Calculated properties

PBEsol+DMFT run on CrIr3 [No. 221] finished: largest long-lived d-shell local moment in the paramagnetic state = 1.094 Bohr magnetons, largest equal-time local magnetic moment of any d shell = 2.305 Bohr magnetons, QP mass enhancement = 1.779
HISS run on LuScB4 [No. 47] finished: electronic DOS in a window of about ±0.4 eV centered on the Fermi energy = 0.208 states/eV per atom, mixing enthalpy with respect to P6/mmm ScB2 and P6/mmm LuB2 = 11.38 meV per atom
DFT (PBEsol) run on TaZrC2 [No. 59] finished: average volume per atom = 11.7 A^3/atom
DFT (PBEsol) run on Fr2Mn2Br5Cl [Amm2] (remark: not the ground state; doubtful) finished: harmonic average of the effective mass of holes over crystal directions = 2.145 m_0
DFT (PBEsol) run on Mo3Ge2Si4 [No. 21] finished: enthalpy of formation = -0.43 eV atom⁻¹
r2SCAN meta-GGA run on CuAgCoBr4 [No. 82], +3% [110] uniaxial strain finished: average volume per atom = 27.9 A^3/atom
DFT (PBEsol) run on Ti2CuB2 [P4/mbm] finished: lowest q = 0 optical phonon frequency ν_opt (minus sign if imaginary) = 158.0 cm^-1, phonon-limited in-plane resistivity ρ_ab at room temperature = 33.76 micro-ohm cm, phonon-limited resistivity along the c axis at room temperature = 72.09 micro-ohm cm, λ_e-ph = 0.505, conduction-electron mean free path at room temperature = 3.816 nm
PBEsol+DMFT run on L12 Pd3Sn [No. 221] finished: largest long-lived d-shell local moment in the paramagnetic state = 0.005 Bohr magnetons, largest equal-time local magnetic moment of any d shell = 0.673 Bohr magnetons, QP mass enhancement = 1.026
HSE06 hybrid DFT run on Nb3Mo3Ge2Si [No. 189] finished: computed bandgap = 0.00 eV
r2SCAN meta-GGA run on CuAuZnSiSe4 [No. 82] finished: average volume per atom = 22.5 A^3/atom
DFT (PBEsol) run on Ir6SnPb5 [No. 155] finished: speed of sound (longitudinal, polycrystalline) = 3.725 km s⁻¹, polycrystalline shear wave velocity = 1.800 km s⁻¹, Debye temperature from elastic constants = 220.2 K
HSE06 hybrid DFT run on ordered Sn0.25Si0.25Ge0.5 [No. 115] finished: ω_max(Γ) of the simulation cell = 384.8 cm^-1, mixing enthalpy with respect to F-43m SiGe and F-43m SnGe = 49.41 meV per atom
r2SCAN+SOC run on W2MoC3 [No. 8] finished: electronic DOS in a window of about ±0.2 eV centered on the Fermi energy = 0.163 states/eV per atom
DFT (PBEsol) run on ordered Zr0.5Ti0.5O2 [No. 5], +3% (001) biaxial strain finished: E(ε) − E(0) = 14.13 meV per atom, direction-averaged in-plane stress σ_ip (positive for tension) = 5.793 GPa
rVV10 run on β-KrF2 [No. 136], at 2 GPa (remark: without LO-TO splitting) finished: maximum zone-center phonon frequency (no LO-TO splitting) = 505 cm^-1
r2SCAN meta-GGA run on V4AuC2P [No. 187] finished: enthalpy of formation = -0.64 eV atom⁻¹
PET-MAD-S 1.6 (machine-learned potential) run on HfPtPdCu [I-4m2] finished: enthalpy of formation = -0.80 eV atom⁻¹
r2SCAN+SOC run on Ba2N2H [No. 15], -1% (001) biaxial strain finished: average volume per atom = 20.5 A^3/atom
DFT-LDA run on ordered Hg0.5Zn0.5PbBi2 [No. 82] (remark: without LO-TO splitting) finished: maximum zone-center phonon frequency (no LO-TO splitting) = 167 cm^-1
DFT (PBEsol) run on CaCu4Cd [F-43m] finished: electronic DOS in a window of about ±0.2 eV centered on the Fermi energy = 0.586 states/eV per atom, Hill shear modulus = 39.17 GPa, Young's modulus E in the Hill approximation = 103.7 GPa, C11 = 142.0 GPa, C12 = 75.82 GPa, C44 = 43.85 GPa
DFT (PBEsol) run on Ni2Ga2Ge [No. 164] finished: electronic DOS in a window of about ±0.2 eV centered on the Fermi energy = 0.262 states/eV per atom, Hill shear modulus = 63.13 GPa, Young's modulus E in the Hill approximation = 164.2 GPa, C11 = 208.5 GPa, C12 = 105.2 GPa, C13 = 85.81 GPa
DFT (PBEsol) run on W2IrCo [No. 123] finished: product of resistivity and electron mean free path, averaged over directions = 8.357 10⁻¹⁶ Ω m², ρλ perpendicular to the c-axis = 7.300 10⁻¹⁶ Ω m², c-axis resistivity–mean free path product = 11.77 10⁻¹⁶ Ω m², ν_VRH = 0.279, speed of sound (longitudinal, polycrystalline) = 5.482 km s⁻¹, polycrystalline shear wave velocity = 3.035 km s⁻¹
r2SCAN meta-GGA run on ordered Cd0.5Mg0.5S0.5Se0.5 [No. 25] finished: ε(0) = 7.9
DFT-LDA run on CuGeAsSe [No. 160] finished: electronic DOS in a window of about ±0.2 eV centered on the Fermi energy = 0.158 states/eV per atom, average Fermi velocity = 4.476 10⁵ m/s